DFT results

According to PBE0-D3(BJ)//ωB97X-D3(BJ), the electron-impact fragmentation of TaH₂Cl gas into the cation TaH₂⁺ and the atomic anion Cl⁻ (remark: not checked against measurements) has an E_th (thermochemical, 0 K) of 9.13 eV.

At the ωB97M-V//ωB97X-D3(BJ) level, dissociative electron attachment to gas-phase GaH₂(OH) yielding GaH(OH)⁻ + H (remark: not checked against measurements) shows an E_th (thermochemical, 0 K) of 1.90 eV.

According to B2GP-PLYP-D3(BJ)//ωB97X-D3(BJ), dissociative electron attachment to gas-phase SnH₂(NH₃) producing SnH₂⁻ and NH₃ (remark: not checked against measurements) has an E_th (thermochemical, 0 K) of -0.31 eV.

According to ωB97M-V//ωB97X-D3(BJ), dissociative electron ionisation of an isolated MoBr molecule (products: Mo, Br⁺, 2 e⁻) (remark: not checked against measurements; includes a large, rough spin-orbit shift) has an E_th (thermochemical, 0 K) of 14.92 eV.

According to PBE0-D3(BJ)//ωB97X-D3(BJ), the electron-impact fragmentation of GaClBr gas into the cation GaBr⁺ and the atomic anion Cl⁻ (remark: not checked against measurements) has an E_th (thermochemical, 0 K) of 8.16 eV.

According to r2SCAN-D4//ωB97X-D3(BJ), the gas-phase ion-pair formation e⁻ + HfCl3(Me-amd) → HfCl2(Me-amd)⁺ + Cl⁻ + e⁻ (Me-amd: N,N'-dimethylacetamidinato) (remark: not checked against measurements) has an E_th (thermochemical, 0 K) of 7.06 eV.

At the B2GP-PLYP-D3(BJ)//ωB97X-D3(BJ) level, the gas-phase ion-pair formation e⁻ + TiCl3(NHMe) → TiCl3⁻ + NHMe⁺ (rearranged) + e⁻ (remark: not checked against measurements) shows an E_th (thermochemical, 0 K) of 7.42 eV.

According to r2SCAN-D4//ωB97X-D3(BJ), the polar dissociation of an isolated Si(GeH₃)F₃ molecule to SiF₃⁻ and GeH₃⁺ by electron impact (remark: not checked against measurements) has an E_th (thermochemical, 0 K) of 9.19 eV.

At the r2SCAN-D4//ωB97X-D3(BJ) level, the gas-phase dissociative electron attachment e⁻ + tBuBr → tBu⁻ + Br (parent molecule: tert-butyl bromide) (remark: not checked against measurements) shows an E_th (thermochemical, 0 K) of 3.00 eV.

According to B2GP-PLYP-D3(BJ)//ωB97X-D3(BJ), CoBr₂⁺ formation from gas-phase CoOBr₂ (e⁻ + CoOBr₂ → CoBr₂⁺ + O + 2e⁻) (remark: not checked against measurements; a ground state's spin is unsure) has an E_th (thermochemical, 0 K) of 11.19 eV.

At the r2SCAN-D4//ωB97X-D3(BJ) level, the gas-phase ion-pair formation e⁻ + SiF3(NHtBu) → SiF2(NHtBu)⁺ + F⁻ + e⁻ (remark: not checked against measurements) shows an E_th (thermochemical, 0 K) of 10.69 eV.

At the B2GP-PLYP-D3(BJ)//ωB97X-D3(BJ) level, the electron-impact fragmentation of MoF₂(OH) gas into the cation MoF(OH)⁺ and the atomic anion F⁻ (remark: not checked against measurements) shows an E_th (thermochemical, 0 K) of 9.94 eV.

At the B2GP-PLYP-D3(BJ)//ωB97X-D3(BJ) level, the gas-phase dissociative electron attachment e⁻ + Co(allyl)(CO)2 → Co(allyl)(CO)⁻ + CO (remark: not checked against measurements; the double hybrid and the other functionals disagree; spin-contaminated) shows an E_th (thermochemical, 0 K) of 2.05 eV.

At the ωB97M-V//ωB97X-D3(BJ) level, the gas-phase dissociative electron attachment e⁻ + CH3C≡CH → CH2C≡CH + H⁻ (parent molecule: propyne) (remark: not checked against measurements) shows an E_th (thermochemical, 0 K) of 3.09 eV.

According to B2GP-PLYP-D3(BJ)//ωB97X-D3(BJ), the gas-phase dissociative electron attachment e⁻ + Me-amd → CH3NC(CH3)N + CH3⁻ (parent molecule: the neutral radical of the N,N'-dimethylacetamidinato ligand) (remark: not checked against measurements) has an E_th (thermochemical, 0 K) of 3.12 eV.

At the PBE0-D3(BJ)//ωB97X-D3(BJ) level, dissociative electron capture by gaseous CClBrI₂ to give CBrI₂ + Cl⁻ (remark: not checked against measurements) shows an E_th (thermochemical, 0 K) of -0.78 eV.

According to PBE0-D3(BJ)//ωB97X-D3(BJ), the gas-phase ion-pair formation e⁻ + Ge(iPr)Cl3 → GeCl3⁻ + iPr⁺ + e⁻ (remark: not checked against measurements) has an E_th (thermochemical, 0 K) of 6.65 eV.

According to ωB97M-V//ωB97X-D3(BJ), the gas-phase dissociative ionization e⁻ + RhMeF → RhF + CH3⁺ + 2 e⁻ (remark: not checked against measurements) has an E_th (thermochemical, 0 K) of 11.83 eV.

At the PBE0-D3(BJ)//ωB97X-D3(BJ) level, the gas-phase dissociative electron attachment e⁻ + RuCpMe → RuMe⁻ + Cp (remark: not checked against measurements) shows an E_th (thermochemical, 0 K) of 3.09 eV.

At the PBE0-D3(BJ)//ωB97X-D3(BJ) level, dissociative electron ionisation of isolated CH₂(SiCl₃)₂ to SiCl₃CHSiCl₃⁺ + H + 2e⁻ (cation rearranged) (parent molecule: bis(trichlorosilyl)methane) (remark: not checked against measurements) shows an E_th (thermochemical, 0 K) of 12.85 eV.

According to B2GP-PLYP-D3(BJ)//ωB97X-D3(BJ), the AlH⁺ + CF₃⁻ channel in the electron-impact ion-pair dissociation of gas-phase AlH(CF₃) (remark: not checked against measurements) has an E_th (thermochemical, 0 K) of 8.33 eV.

At the PBE0-D3(BJ)//ωB97X-D3(BJ) level, the gas-phase dissociative ionization e⁻ + IrCl(PF3)2 → IrCl(PF3)⁺ + PF3 + 2 e⁻ (remark: not checked against measurements) shows an E_th (thermochemical, 0 K) of 11.41 eV.

According to PBE0-D3(BJ)//ωB97X-D3(BJ), dissociative electron capture by gaseous OsBr₄ to give OsBr₃ + Br⁻ (remark: not checked against measurements; a ground state's spin is unsure) has an E_th (thermochemical, 0 K) of -0.63 eV.

At the B2GP-PLYP-D3(BJ)//ωB97X-D3(BJ) level, the gas-phase electron-impact dissociative ionization Ru(NH₂) + e⁻ → Ru⁺ + NH₂ + 2e⁻ (remark: not checked against measurements; an atom's spin-orbit lowering may be too small) shows an E_th (thermochemical, 0 K) of 9.79 eV.

At the r2SCAN-D4//ωB97X-D3(BJ) level, the gas-phase dissociative electron attachment e⁻ + InBr3(NCMe) → InBr2(NCMe)⁻ (as loosely held pieces) + Br (NCMe: acetonitrile) (remark: not checked against measurements) shows an E_th (thermochemical, 0 K) of 0.28 eV.

At the CCSD(T)//ωB97X-D3(BJ) level, the gas-phase dissociative ionization e⁻ + SiEt(OMe) → SiEt⁺ + OCH3 + 2 e⁻ (remark: not checked against measurements) shows an E_th (thermochemical, 0 K) of 11.56 eV.

At the PBE0-D3(BJ)//ωB97X-D3(BJ) level, the gas-phase dissociative ionization e⁻ + W(C2Me2)(CO)4 → W(CO)4⁺ + MeC≡CMe + 2 e⁻ (C2Me2: 2-butyne) (remark: not checked against measurements) shows an E_th (thermochemical, 0 K) of 10.76 eV.

At the PBE0-D3(BJ)//ωB97X-D3(BJ) level, dissociative ionization of gaseous CFClI₂ into CFI₂ + Cl⁺ + 2 e⁻ by electron impact shows an E_th (thermochemical, 0 K) of 16.00 eV.

According to r2SCAN-D4//ωB97X-D3(BJ), the gas-phase dissociative ionization e⁻ + GaCl2(OtBu) → GaCl(OtBu) + Cl⁺ + 2 e⁻ (remark: not checked against measurements) has an E_th (thermochemical, 0 K) of 17.15 eV.

According to CCSD(T)//ωB97X-D3(BJ), the gas-phase dissociative electron attachment e⁻ + InMe(OiPr) → In(OiPr)⁻ + CH3 (remark: not checked against measurements) has an E_th (thermochemical, 0 K) of 0.39 eV.

At the ωB97M-V//ωB97X-D3(BJ) level, the gas-phase dissociative electron attachment e⁻ + BMe(OH)2 → B(OH)2 + CH3⁻ (remark: not checked against measurements) shows an E_th (thermochemical, 0 K) of 4.51 eV.

According to PBE0-D3(BJ)//ωB97X-D3(BJ), the gas-phase ion-pair formation e⁻ + APTES → CH3CH2OSi(O)(OCH2CH3)CH2CH2CH2NH2⁺ (rearranged) + C2H5⁻ + e⁻ (parent molecule: (3-aminopropyl)triethoxysilane) (remark: not checked against measurements) has an E_th (thermochemical, 0 K) of 8.28 eV.